r2SCAN+rVV10 shifted to the HSE06 gap predicts that monoclinic C20H19Br [Pc] has a principal refractive index at 589 nm (axis inclined 4° to c) of 1.75, a refractive index at 589 nm for light polarized almost perpendicular to the bc plane of 1.91 and a refractive index nb at 589 nm of 2.07.
r2SCAN predicts that tetragonal InIr3Sc4 [P4/mmm] has a modulus of the indium nuclear quadrupole coupling e²Qq/h of 34.4 MHz and a highest-frequency In NQR line of 5.74 MHz.
HSE06 predicts that C30H30CoF6N6O2 [P-1] has a calculated minimum direct band gap of 3.62 eV.
r2SCAN gives hexagonal BMgPt2 [P6222] an average Bader volume of Mg of 6.0 Å3, an average Bader volume of Pt of 23.3 Å3 and an average Bader volume of B of 7.0 Å3.
r2SCAN predicts that Sc2VB6 [P6/mmm] has a volume per atom of 9.2 Å³/atom.
r2SCAN gives tetragonal Co3Ti2Zr [P4/mmm] a modulus of rigidity of 75.0 GPa, a tensile modulus of 193 GPa, a Poisson's ratio of 0.28, a volumetric mass density of 7.02 g/cm³, a bulk modulus of elasticity of 148 GPa and an elastic anisotropy (universal index) of 0.03.
r2SCAN gives hexagonal Au3Sn6Sr2 [P-62m] a K0 of 59 GPa.
r2SCAN gives CaPtSi2 [Cmcm] an ωp of 4.97 eV, a root-mean-square Fermi velocity of 6.78 ×10⁵ m/s, a ρ0 × λ of 14.8 ×10⁻¹⁶ Ω m², a smallest intraband plasma frequency of 3.42 eV, a largest intraband plasma frequency of 5.84 eV and a ρ × λ (best axis) of 10.5 ×10⁻¹⁶ Ω m².
r2SCAN predicts that hexagonal BHf2In [P63/mmc] has an ε2 at 0.5 eV excluding the intraband (Drude) term of 37, an ε2 at 0.75 eV excluding the intraband (Drude) term of 52, an ε2 at 1 eV excluding the intraband (Drude) term of 18, an ε2 at 1.25 eV excluding the intraband (Drude) term of 14, an ε2 at 1.5 eV excluding the intraband (Drude) term of 12 and an ε2 at 2 eV excluding the intraband (Drude) term of 11.
r2SCAN gives trigonal Ag2La6Zn [P-3m1] a minimum lanthanum–silver bond distance d_min of 3.15 Å and a minimum lanthanum–zinc bond distance d_min of 3.25 Å.
r2SCAN gives hexagonal As3Ge3Sc10 [P-62m] (remark: metallic, and in good metals electrons carry most of the heat) a Pugh's ratio B/G of 1.37, a longitudinal wave speed cL of 6.25 km s⁻¹, a transverse acoustic velocity of 3.80 km s⁻¹, a mean acoustic wave velocity of 4.20 km s⁻¹, a θD of 462 K and a minimum lattice thermal conductivity of 1.1 W/(m K).
r2SCAN predicts that ν-DyBO3 [P-1] has an effective mass of electrons at an angle of 6° to the crystallographic c axis of 1.9 m₀, an effective mass of electrons at an angle of 4° to [1−10] of 2.5 m₀ and an effective mass of electrons at an angle of 19° to [110] of 3.4 m₀.
r2SCAN gives Pd9In2Ga [P4/mmm] an E_form of -0.46 eV atom⁻¹.
r2SCAN+U shifted to the HSE06 gap predicts that orthorhombic BaLa3Ni2O8 [Amm2] has a calculated absorption edge offset above Eg of 0.03 eV, a direct absorption edge (α = 10 μm⁻¹) of 1.47 eV, an absorption coefficient at 589 nm from direct transitions of 28 per μm and an ideal PCE at 0.5 μm absorber thickness (direct transitions only) of 31.6 %.
r2SCAN gives Mg8PdZn2 [C2/m] a reflectivity (450 nm) of 81 %, a reflectivity (550 nm) of 80 %, a reflectivity (633 nm) of 80 % and a reflectivity (650 nm) of 80 %.
r2SCAN predicts that monoclinic LaP2Ru [P21/m] has a small-sphere absorption in water over the 400–700 nm range of 15 μm²/μm³ and a small-sphere absorption in water over the 700–1350 nm range of 4.8 μm²/μm³.